Calculated properties

Within BEEF-vdW on rescaled rev-vdW-DF2 geometries, one ruthenium atom incorporated on the scandium sublattice of Al3Sc at 4.9 Å below the Al/Sc-terminated (111) face (remark: the same calculation in rev-vdW-DF2 missed its lab check on pure metals) is found to have a Ru-for-Sc substitution energy vs. solid ruthenium and scandium of 1.41 eV. Within transition-state theory on r²SCAN+rVV10, the reaction O-H* + Hf(NMe2)4 → O-Hf(NMe2)3* + HNMe2 (Hf(NMe2)4 = tetrakis(dimethylamido)hafnium) at a full inhibitor layer of 3-hexyne (bound by hexyne + H* → C6H11*; 2.5 per nm²) on amorphous HfO2 with 6.7 OH per nm² (1.19 nm² cell, gas at 10 Pa) (remark: not checked against measurements; a surface atom is drawn up, over an unknown barrier; an unconfirmed saddle; one patch of a glass that a learned potential made; the top may be a constrained point on the way into the layer; with estimated vibrations) is found to have a log₁₀ of the Arrhenius prefactor for the surface reaction starting from the adsorbed state, in s⁻¹, at 250 °C of 9.8 and a lg(k/s⁻¹) for the reaction starting from the adsorbed state, 250 °C of -5.0. Within transition-state theory on r²SCAN+rVV10, the reaction WF6 → WF5* + F* at a full inhibitor layer of aniline (bound by aniline + OH* → C6H6N* + H2O; 4.5 per nm²) on non-crystalline Al2O3 with 7.2 surface OH groups per square nanometer (1.11 nm² supercell, gas pressure 10 Pa) (remark: not checked against measurements; a higher saddle may lie on the way; one patch of a glass that a learned potential made; the product can fall back, so it assumes a further step that takes 1 s; the slab has a lower form; with estimated vibrations) is found to have a common logarithm of the net per-site reaction rate in s⁻¹ at 250 °C, competition from other reactions ignored of -31.8, a common logarithm of the net per-site reaction rate in s⁻¹ at 400 °C, competition from other reactions ignored of -27.6 and a common logarithm of the net per-site reaction rate in s⁻¹ at 550 °C, competition from other reactions ignored of -25.0. V_O defect in the interface region of a-HfO2 on a-In2O3 (1.3 Å into the amorphous In2O3 from interface 1, total charge +2, reaction: H in the O vacancy + H on a nearby anion → the vacancy + H2) was studied in r²SCAN + transition-state theory with a kT/h prefactor (remark: one path at one site in one model; not checked against measurements), where its log10 of the ZPE-corrected reverse rate constant in s⁻¹ at 125 °C equals 11.0 and its log10 of the ZPE-corrected reverse rate constant in s⁻¹ at 400 °C equals 12.0.